Task: estimate the PET-OMat-S (machine-learned potential) result for Ni3Fe3Mn2 [R-3m] (remark: without LO-TO splitting).
Answer: top optical phonon 303 cm-1

Q: What does SevenNet-0 (machine-learned potential) give for Ta2MgS4 [Imm2] (remark: without LO-TO splitting)?
A: The top optical phonon is 385 cm-1.

Task: estimate the hybrid DFT (HSE06) result for SnBePAs [Cc] (remark: without LO-TO splitting).
Answer: top optical phonon 574 cm-1

Q: What does rigid-ion Morse (force field) give for Sr2MnO3 [C2/c] (remark: not the ground state; without LO-TO splitting)?
A: The top optical phonon is 659 cm-1.

Task: estimate the PET-OMat-S (machine-learned potential) result for LuFeC2 [P4/nmm] (remark: without LO-TO splitting).
Answer: top optical phonon 1128 cm-1

Q: What does PET-OMat-S (machine-learned potential) give for Al5Co2Ta [I4/mmm] (remark: without LO-TO splitting)?
A: The top optical phonon is 383 cm-1.

Q: What does PET-OMat-S (machine-learned potential) give for Zr3CdC2 [P63/mmc] (remark: without LO-TO splitting)?
A: The top optical phonon is 570 cm-1.

Q: What does PET-OMat-S (machine-learned potential) give for PdPt3GeSi3 [R3m] (remark: without LO-TO splitting)?
A: The top optical phonon is 303 cm-1.

Task: estimate the PET-OMat-S (machine-learned potential) result for Nb4HgAlC2 [P-6m2] (remark: without LO-TO splitting).
Answer: top optical phonon 636 cm-1

Q: What does DFT (PBEsol) give for Sc3ZnC [Cmcm] (remark: without LO-TO splitting)?
A: The top optical phonon is 486 cm-1.

Task: estimate the PET-OMat-S (machine-learned potential) result for SnAg4 [R-3m] (remark: without LO-TO splitting).
Answer: top optical phonon 153 cm-1

Task: estimate the SevenNet-l3i5 (machine-learned potential) result for SnCu4Ag [F-43m] (remark: without LO-TO splitting).
Answer: top optical phonon 302 cm-1